DFT (PBEsol) run on orthorhombic Ti₅NbAl₆ in Immm finished: density of electronic states g(E) within roughly 0.4 eV on either side of the Fermi level = 0.807 states/eV per atom, G_Hill = 71.94 GPa, VRH-averaged elastic modulus E = 181.4 GPa, νH = 0.261, polycrystalline longitudinal sound velocity = 7.177 km s⁻¹, aggregate shear-wave velocity VS = 4.084 km s⁻¹
DFT (r2SCAN) run on orthorhombic copper germanium selenide in Imm2, point defect Cl(Se) (next to 3 Cu and 1 Ge), 1 in 15 finished: density of electronic states g(E) within roughly 0.4 eV on either side of the Fermi level = 0.281 states/eV per atom
DFT (r2SCAN) run on Ni3AuPb6 in C2/m finished: density of electronic states g(E) within roughly 0.4 eV on either side of the Fermi level = 0.478 states/eV per atom
DFT (PBEsol) run on tetragonal Pt₅Sn₂ in P4/mmm, point defect Ni(Pt) (12-fold site), 1 in 20 finished: density of electronic states g(E) within roughly 0.4 eV on either side of the Fermi level = 0.311 states/eV per atom
DFT (PBEsol) run on tetragonal MgAu₂Sn in P4/mmm finished: density of electronic states g(E) within roughly 0.4 eV on either side of the Fermi level = 0.334 states/eV per atom
DFT (r2SCAN) run on tetragonal WCr₂PtN in P4/mmm, point defect Cr(W)⁰, 40-atom cell finished: density of electronic states g(E) within roughly 0.4 eV on either side of the Fermi level = 0.673 states/eV per atom, spin polarisation near the Fermi level = -0.06 %, net magnetic moment of the simulation cell (spin only) = 2.552 μ_B, maximum atom-resolved spin moment = 2.587 μ_B
HISS run on tetragonal Hf₄Ir₃Cu in I4/mmm finished: density of electronic states g(E) within roughly 0.4 eV on either side of the Fermi level = 0.373 states/eV per atom
r2SCAN+D3(BJ) run on TiNbAl3Pt3 in Pmm2 finished: density of electronic states g(E) within roughly 0.4 eV on either side of the Fermi level = 0.586 states/eV per atom, mixing energy relative to Nb₂Al₃Pt₃ and Ti₂Al₃Pt₃ in the Pmmn structure = 0.770 meV atom⁻¹
DFT (r2SCAN) run on monoclinic tungsten diarsenide in C2/m, point defect Cl(As) (8-fold site), 1 in 24 finished: density of electronic states g(E) within roughly 0.4 eV on either side of the Fermi level = 0.381 states/eV per atom
SOGGA run on La14InAl in P4/mmm finished: density of electronic states g(E) within roughly 0.4 eV on either side of the Fermi level = 1.421 states/eV per atom
r2SCAN+SOC run on tetragonal Mg₂Pt₉Ag in P4/mmm, point defect Sn(Mg), 1 in 8 finished: density of electronic states g(E) within roughly 0.4 eV on either side of the Fermi level = 0.740 states/eV per atom
vdW-DF2 run on tetragonal Ti₃Pt₂Ga in P4/mmm, point defect Ge(Ga), 1 in 4 finished: density of electronic states g(E) within roughly 0.4 eV on either side of the Fermi level = 0.960 states/eV per atom
DFT (LDA) run on orthorhombic Y₂GaAu in Amm2 finished: density of electronic states g(E) within roughly 0.4 eV on either side of the Fermi level = 0.766 states/eV per atom
DFT (LDA) run on C16 Al₂Cu finished: density of electronic states g(E) within roughly 0.4 eV on either side of the Fermi level = 0.339 states/eV per atom
optPBE-vdW run on tetragonal Ba₇GaBi₂O₂ in I4/mmm finished: density of electronic states g(E) within roughly 0.4 eV on either side of the Fermi level = 0.475 states/eV per atom
AM05 run on cubic YGa₃ in Pm3̄m, point defect Yᵢ⁰, 32-atom cell finished: density of electronic states g(E) within roughly 0.4 eV on either side of the Fermi level = 0.417 states/eV per atom
DFT (r2SCAN) run on monoclinic Y₃Ir₂Ga₉ in C2/m, point defect Si(Ga) (8-fold site), 1 in 18 finished: density of electronic states g(E) within roughly 0.4 eV on either side of the Fermi level = 0.237 states/eV per atom
TM run on Au3Ag2 in P4/m, neutral Ag interstitial, 30-atom cell finished: density of electronic states g(E) within roughly 0.4 eV on either side of the Fermi level = 0.262 states/eV per atom
HSEsol run on monoclinic Ba₂Ti₆O₁₃ in C2/m, point defect Y(Ba), 1 in 4 (remark: doubtful: the cell isn't fully relaxed) finished: density of electronic states g(E) within roughly 0.4 eV on either side of the Fermi level = 0.132 states/eV per atom
OFR2 run on orthorhombic CrMoB₂ in Amm2 finished: density of electronic states g(E) within roughly 0.4 eV on either side of the Fermi level = 0.585 states/eV per atom
r2SCAN+D3(BJ) run on HfZr2Se3Te3 in P3m1, neutral Te vacancy (site 2 of 3), 36-atom cell finished: density of electronic states g(E) within roughly 0.4 eV on either side of the Fermi level = 0.305 states/eV per atom
DFT (r2SCAN) run on orthorhombic W₂Ru₂Cu₃Ni in Fmmm finished: density of electronic states g(E) within roughly 0.4 eV on either side of the Fermi level = 0.698 states/eV per atom, G_Hill = 67.96 GPa, VRH-averaged elastic modulus E = 187.1 GPa, νH = 0.376, polycrystalline longitudinal sound velocity = 5.119 km s⁻¹, aggregate shear-wave velocity VS = 2.280 km s⁻¹
r2SCAN+D3(BJ)-ATM run on monoclinic ordered Zr₀.₅Ti₀.₅Se₂ in P2/m finished: density of electronic states g(E) within roughly 0.4 eV on either side of the Fermi level = 0.179 states/eV per atom
DFT (PBEsol) run on orthorhombic Nb₄ZnC₂As in Amm2 finished: density of electronic states g(E) within roughly 0.4 eV on either side of the Fermi level = 0.357 states/eV per atom
HSE12 run on tetragonal Hf₂Ge in I4/mcm, point defect Pb(Ge), 1 in 8 finished: density of electronic states g(E) within roughly 0.4 eV on either side of the Fermi level = 0.245 states/eV per atom
hybrid DFT (HSE06) run on hexagonal TiMo₂TaS₈ in P6̄m2 (remark: doubtful: the cells may be in different spin or electronic states, so their differences needn't come from the stated change) finished: density of electronic states g(E) within roughly 0.4 eV on either side of the Fermi level = 0.218 states/eV per atom
TM run on tetragonal ScHfSb in P4/nmm, point defect Arᵢ⁰, 24-atom cell finished: density of electronic states g(E) within roughly 0.4 eV on either side of the Fermi level = 0.705 states/eV per atom
r2SCAN+SOC run on tetragonal InAu₂Sb in P4/mmm, point defect Ge(Sb), 1 in 8 finished: density of electronic states g(E) within roughly 0.4 eV on either side of the Fermi level = 0.403 states/eV per atom
OFR2 run on monoclinic Y₅ScPt₆ in C2/m, point defect V(Y)⁰ (next to 8 Pt, 2 Sc and 4 Y), 24-atom cell finished: density of electronic states g(E) within roughly 0.4 eV on either side of the Fermi level = 0.586 states/eV per atom
r2SCAN+rVV10 run on orthorhombic VWGeSi₃ in Amm2, point defect Mo(W), 1 in 6 finished: density of electronic states g(E) within roughly 0.4 eV on either side of the Fermi level = 0.315 states/eV per atom
DFT (r2SCAN) run on orthorhombic FeCoSi in Pnma, point defect Ga(Si), 12.5% Ga finished: density of electronic states g(E) within roughly 0.4 eV on either side of the Fermi level = 0.675 states/eV per atom, spin polarisation near the Fermi level = -46.19 %, net magnetic moment of the simulation cell (spin only) = 24.35 μ_B, maximum atom-resolved spin moment = 2.586 μ_B
hybrid DFT (HSE06) run on hexagonal Rh₆In₃B₂Sn₂ in P6̄2m, point defect V(Rh)⁰, 26-atom cell finished: density of electronic states g(E) within roughly 0.4 eV on either side of the Fermi level = 0.290 states/eV per atom